Simulation summary

clean TiN (100) facet, HfCl4 adsorbed on a full inhibitor layer of aniline (bound by aniline → C6H6N* + ½ H2; 4.5 per nm²), 1.78 nm² supercell by r2SCAN+rVV10 (remark: not checked against measurements) -> molecular adsorption energy (negative if bound) -0.38 eV
platinum (space group Fm-3m), freestanding 0.44-nm-diameter nanowire oriented along the [111] direction, 7 atoms per unit cell by DFT-PBEsol (remark: this method missed its lab check on elements' work functions) -> work function 5.18 eV
monoclinic hafnium oxide, C substituting for Hf, defect charge -4, off-center C resembling an interstitial next to a vacancy, scattering by free carriers excluded, 1e20 defects per cm³ by PBEsol (partly with r2SCAN force constants) + T-matrix and Boltzmann transport (remark: the same calculation in r2SCAN missed its lab check on dopants that give free carriers; the host's anharmonic force constants fit less well than usual) -> mean inverse phonon lifetime at 1.5 THz from the defect mass difference alone 0.90 ns⁻¹, mean inverse phonon lifetime at 2 THz from the defect mass difference alone 2.7 ns⁻¹, mean inverse phonon lifetime at 3 THz from the defect mass difference alone 14 ns⁻¹, mean inverse phonon lifetime at 4 THz from the defect mass difference alone 39 ns⁻¹, mean inverse phonon lifetime at 6 THz from the defect mass difference alone 52 ns⁻¹, mean inverse phonon lifetime at 8 THz from the defect mass difference alone 16 ns⁻¹
non-crystalline In-Ga oxide of metal composition In:Ga = 1:1, In atom (with a share of the trapped electrons; neighbours O at 2.09, 2.11, 2.11 and 2.13 Å; nearest metal In at 2.83 Å; 2.08 Å from the defect) at an O vacancy holding one H (charge -1; as H on metal; the missing O was bonded to 2 In and 1 Ga; nearest metals In at 1.8 Å, In at 2.1 Å, Ga at 2.1 Å, In at 3.7 Å and Ga at 3.7 Å) by LAK on r2SCAN geometries (remark: such values missed their lab check, which had only other elements; a learned potential made the glass; metals trap two of the electrons, and in HSE06 such forms are almost never as stable as charge +1) -> ¹¹⁵In C_Q 225 MHz, η (EFG) 0.50
(0001) surface of β-Si3N4 with NH2 and NH coverages of 6.0 and 6.0 nm⁻², surface N atom (bonded to 2 H and Si, and to N of the adsorbate; level with the adsorbate-free surface's top heavy atom) beside intact adsorbed NH, adsorbed at a surface density of 0.67 × 10¹⁴ per cm² by r2SCAN+rVV10 (remark: at best metastable, as a reacted form is lower) -> length of the shortest nitrogen–hydrogen bond 1.02 Å, longest N–H bond length 1.03 Å, internuclear distance of the nitrogen-silicon bond 1.85 Å, d(N–N) to the adsorbate 1.46 Å
the gas-phase ion-pair formation e⁻ + Ta(OMe) → Ta⁺ + OCH3⁻ + e⁻ by CCSD(T)//ωB97X-D3(BJ) (remark: not checked against measurements; spin-contaminated; an atom's spin-orbit lowering may be too small) -> thermochemical onset at 0 K 10.53 eV
amorphous oxide with a metal composition of In:Ga:Zn = 2:3:1, Ga atom (bonded to 5 O; 3.81 Å from the defect) at interstitial H (charge -1; as a hydroxyl; nearest metals Ga at 2.3 Å, Ga at 2.4 Å, Ga at 2.5 Å, In at 2.5 Å and In at 2.8 Å) by DFT-r2SCAN (remark: such values missed their lab check; a learned potential made the glass; it may ionize in a larger cell; metals trap two of the electrons, and in HSE06 such forms are almost never as stable as charge +1) -> ⁷¹Ga QCC (C_Q) 15.3 MHz, η (EFG) 0.24
gas-phase reaction CoCp(CO) + Si(NH2)(OSiH3)3 → CoH(NHSi(OSiH3)3)Cp(CO), second reactant: a molecular model of an amino group on oxide; surface modeled: silicon oxynitride by transition-state theory with Eckart tunneling on ωB97M-V//ωB97X-D3(BJ) (remark: not checked against measurements; needs a change of spin, so may be far slower) -> singlet-channel log₁₀[k_∞(100 °C)/(cm³ molecule⁻¹ s⁻¹)] -29.0, singlet-channel log₁₀[k_∞(200 °C)/(cm³ molecule⁻¹ s⁻¹)] -26.7, singlet-channel log₁₀[k_∞(300 °C)/(cm³ molecule⁻¹ s⁻¹)] -25.2, singlet-channel log₁₀[k_∞(400 °C)/(cm³ molecule⁻¹ s⁻¹)] -24.1
bare W(110), Ru atom (bonded to 6 C, and to 3 W of the surface) of intact adsorbed Ru(EtCp)2, coverage 0.88 per nm² by r2SCAN ΔSCF on r2SCAN+rVV10 geometries (remark: not checked against measurements; partly dissociated, with a bond stretched by over 18%; less sure for a transition metal in a compound) -> core-level Ru 3d5/2 binding-energy shift (relative to Ru bonded to 10 C in gaseous Ru(EtCp)2, after adding the adsorbate-free surface's work function) -0.80 eV, initial-state part of the Ru 3d5/2 shift (relative to Ru bonded to 10 C in gaseous Ru(EtCp)2, after adding the adsorbate-free surface's work function) 2.12 eV, final-state (screening) part of the Ru 3d5/2 shift (relative to Ru bonded to 10 C in gaseous Ru(EtCp)2, after adding the adsorbate-free surface's work function) -2.92 eV
5-atom Cu cluster on H-passivated Si(111) with one H per surface Si atom, putative global minimum, unreacted with the surface by r2SCAN+rVV10 (remark: this method missed its lab check; a larger cell may hold a lower, longer shape; rests on an intact structure that is metastable against reacting with the surface) -> formation energy per atom with respect to bulk metal 1.54 eV, cluster binding energy per atom with respect to atoms in vacuum (> 0 if bound) 2.60 eV, ΔE of fission into supported clusters of size 3 and 2 1.86 eV
non-crystalline In-Zn oxide of metal composition In:Zn = 1:2, In atom (neighbours O at 2.08, 2.13, 2.14 and 2.19 Å; nearest metal Zn at 3.09 Å; 1.88 Å from the defect) at an O vacancy (charge +1; the missing O was bonded to 4 In; nearest metals In at 1.9 Å, In at 2.1 Å, In at 2.5 Å, Zn at 2.9 Å and In at 2.9 Å) by HSE06 on r2SCAN geometries (remark: a learned potential made the glass; it may ionize in a larger cell; this form is never the stable one in HSE06) -> s contribution to the local spin moment in the PAW sphere 0.036 electrons, p-electron spin moment of the atom within its PAW sphere 0.021 electrons, l = 2 spin population in the atom's PAW augmentation sphere 0.011 electrons
β-ZrF4(-111), reaction Zr* + F* + CH4(g) → Zr(CH3)* + HF(g) at a top Zr atom (originally bonded to 6 F), 1.80 nm² cell by rev-vdW-DF2//r2SCAN+rVV10 (remark: not checked against measurements) -> reaction energy of the ligand's uptake 2.47 eV
polar orthorhombic (Pca21) Hf0.5Zr0.5O2 with Al on 6.25% of the cation sites and compensating vacancies on 1.56% of the O sites, (001) film at -2% biaxial strain, one quasi-random Hf15Zr15Al2O63 cell, uniform polarization reversal through the tetragonal structure by HSE06 on r2SCAN+rVV10 geometries -> calculated bandgap energy (at the transition state) 5.23 eV
a-TiO2 with an OH site density of 4.1 sites/nm², MoO2Cl2 adsorbed on a full inhibitor layer of acetylacetone (enol) (bound by Hacac + OH* → C5H7O2* + H2O; 2.0 per nm²), less one molecule per cell,, 1.46 nm² supercell by optB88-vdW//r2SCAN+rVV10 (remark: not checked against measurements; a better pose may have been missed; one patch of a glass that a learned potential made) -> molecular adsorption energy (negative if bound) -1.07 eV
gas-phase dissociative ionization e⁻ + SnMe2(NMe2) → SnMe2 + NMe2⁺ + 2 e⁻ by r2SCAN-D4//ωB97X-D3(BJ) (remark: not checked against measurements; a ground state's spin is unsure; the ion is taken intact, though it has a lower isomer) -> thermochemical onset at 0 K 10.19 eV
the gas-phase dissociative electron attachment e⁻ + Si(iBu)Cl2 → SiCl2⁻ + iBu by CCSD(T)//ωB97X-D3(BJ) (remark: not checked against measurements) -> thermochemical onset at 0 K 0.78 eV
the gas-phase dissociative electron attachment e⁻ + TeBr(NH2) → TeBr + NH2⁻ by CCSD(T)//ωB97X-D3(BJ) (remark: not checked against measurements) -> thermochemical onset at 0 K 1.57 eV
amorphous phase of InGaZnO4 (3 K/ps quench), nearest metal to an H on metal at an O vacancy holding one H (charge -1; with two electrons trapped on metals) by LAK ΔSCF on r2SCAN geometries (remark: not checked against measurements; a learned potential made the glass; without the cell's charged background, about 0.2 eV higher per unit of positive charge; most sites may ionize in a larger cell; some sites include a lasting rearrangement of the glass; most sites are probably less stable than at charge +1) -> avg. ΔBE(Ga 2p) (6 Ga sites, vs. mean Ga BE of the defect-free film) -0.17 eV, minimum Ga 2p core-level shift (CLS) across 6 Ga sites, referenced to the mean Ga binding energy in the defect-free film -0.64 eV, Ga 2p chemical shift with respect to the average Ga 2p binding energy in the defect-free film, highest of 6 sites where that atom is gallium 0.14 eV
Ge(100)-(2×1) with H-Ge-Ge-H surface dimers, reaction Ge-H* + ZnEt2 → Ge-ZnEt* + C2H6 (ligand exchange on a hydrogen-ended surface), 1.28 nm² surface cell by r2SCAN+rVV10 (remark: not checked against measurements) -> barrier height referenced to the adsorbed state 1.09 eV, TS energy vs. separated reactants 0.52 eV, reverse activation energy from the adsorbed products 2.05 eV, overall kinetic barrier for reaction and desorption (largest cumulative climb between any state and a later one) 1.09 eV
dried amorphous SiO2 substrate with exposed, strained silicon sites and 1.4 × 10¹⁴ free OH groups per cm², O atom (bonded to C, and to Si of the surface) of intact adsorbed HCOOH, adsorbed at a surface density of 0.69 × 10¹⁴ per cm² by r2SCAN on r2SCAN+rVV10 geometries (remark: one small patch, and a learned potential made the glass; the surface is metastable, as it has a lower form; at best metastable, as a reacted form is lower) -> ground-state q_Bader(O) -1.28 e
corundum (alumina), P substituting for Al, μ_tot(q = 0) = 0 μB, μ_tot(q = -1) = 1 μB by DFT-HSE06 (remark: other motions may carry the capture; from an extrapolated curve; such barriers missed their lab check, and real ones can be far lower) -> Marcus barrier height for hole trapping at the defect with charge -1 0.73 eV
gas-phase dissociative ionization e⁻ + GaH3(OMe2) → GaH2(OMe2)⁺ + H + 2 e⁻ by PBE0-D3(BJ)//ωB97X-D3(BJ) (remark: not checked against measurements) -> thermochemical onset at 0 K 8.89 eV
amorphous oxide with a metal composition of In:Ga:Zn = 2:1:1, O vacancy (charge +1; the missing O was bonded to 2 In and 2 Zn; nearest metals Zn at 1.9 Å, Zn at 2.0 Å, In at 2.4 Å, In at 2.5 Å and Ga at 3.3 Å) by DFT-r2SCAN (remark: not checked against measurements; a learned potential made the glass; it may ionize in a larger cell; this form is never the stable one in HSE06) -> rms EPR linewidth ΔB_rms (whole pattern, In, Ga and H hyperfine structure) 62.3 mT, rms width of the whole ESR spectrum from In, Ga and H hyperfine coupling with the dominant nucleus omitted 39.6 mT, spin participation ratio (as a fraction of a cell of about 170 atoms) 0.100
a W vacancy in a stack of orthorhombic Hf0.5Zr0.5O2 between W(001) electrodes with 6.0 more O per nm², in the electrode's outer plane at interface 1, at a site bonded to 2 O + 6 W, 7.5×10¹³ per cm² by DFT-HSE06 (remark: one site in one model; includes another atom's leaving its site; includes a wider rearrangement of the stack; another form of the defect shifts it differently; only its sign was checked against measurements) -> shift in electron barrier height (positive if the EWF increases) -0.19 eV
organosilicate glass (SiCOH) with one methyl group to each Si (modelled as Si22C22O33H66), one HF molecule, at one cell's lowest site, centred 2.32 Å from the nearest atom of the undisturbed glass, closest contacts H to O 1.62 Å and F to H 2.41 Å by PBE0-D3(BJ) on r2SCAN+rVV10 geometries (remark: not checked against measurements; the glass is a bond-switching model) -> solution energy (relative to the free gas, negative if bound) -0.48 eV
HfZrO4 (space group Pc), vacancy of O next to interstitial H, polar orthorhombic phase, Hf and Zr in alternate (001) planes, charge -2, spin 1/2, on the O site with 1 Hf and 2 Zr at a mean 2.11 Å, about C1 symmetry, nucleus: Zr with 1 H at 2.10 Å and 6 O at 2.10 to 2.75 Å, 3.17 Å from the atom with the most spin by DD-PBE0 on HSE06 geometries (remark: hardly checked against measurements for such a metal; the orbital term is left out, and may be large; the isotropic part lacks core polarization) -> ⁹¹Zr dipolar hyperfine term T (A∥ = a_iso + 2T) -9.35 MHz
C3H6NO3⁻ binding to [Ga(H2O)6]³⁺ in water to give [Ga(C3H6NO3)(H2O)4]²⁺ with release of 2 H2O, ligand, in any protonation state: L-serinate by ωB97M-V/C-PCM//B3LYP-D4 with no outer waters (remark: the same calculation in ωB97M-V/SMD missed its lab check) -> log stability constant (log₁₀ K) at 25 °C 30.8
amorphous oxide with a metal composition of In:Ga:Zn = 1:4:1, Ga atom (bonded to 4 O; 3.34 Å from the defect) at an O vacancy (charge +2; the missing O was bonded to 1 In and 2 Ga; nearest metals Ga at 2.4 Å, In at 2.5 Å, Ga at 2.9 Å, Ga at 2.9 Å and Ga at 3.3 Å) by DFT-r2SCAN (remark: such values missed their lab check; a learned potential made the glass; the sign means little, as η is near 1) -> ⁷¹Ga QCC (C_Q) -18.1 MHz, η (EFG) 0.98
amorphous Ti35Al15N50 with one added Ir atom, initial guess: largest voids, structure relaxed, mean across sites by PBEsol on r2SCAN geometries (remark: not checked against measurements; a learned potential made the glass) -> solution energy with respect to elemental bulk Ir 0.79 eV
*BHN(C(CH3)(NCH3))(CH3) → *BN(C(CH3)(NCH3))(CH3) + *H over Ni(111) by optB88-vdW//rev-vdW-DF2 (remark: the same calculation in rev-vdW-DF2 missed its lab check) -> activation barrier relative to the adsorbed reactant 0.10 eV
am-Ga2O3, O atom (bonded to 3 Ga; 3.43 Å from the defect) at an O vacancy (charge +2; the missing O was bonded to 2 Ga; nearest metals Ga at 2.4 Å, Ga at 2.7 Å, Ga at 3.0 Å, Ga at 3.3 Å and Ga at 3.5 Å) by DFT-r2SCAN (remark: not checked against measurements; a learned potential made the glass; without the cell's charged background, about 0.2 eV higher per unit of positive charge; with the core hole its sign may differ) -> initial-state ΔBE(O 1s) vs. the O mean in the defect-free film 0.08 eV, initial-state oxygen 1s core-electron binding energy minus that of the same atom without the defect 0.02 eV
Si2H6 adsorbed on Rh(111) precovered with 1.3 acac per nm², 1.57 nm² cell, acac: acetylacetonate by r2SCAN+rVV10//rev-vdW-DF2 (remark: the same calculation in rev-vdW-DF2 missed its lab check on clean surfaces; an adsorbed state may be short-lived; only a state on top of the layer, and a chemisorbed one may have been missed; it may split as it lands; the slab's lower magnetic state isn't used) -> energy of adsorption (negative = exothermic) -0.27 eV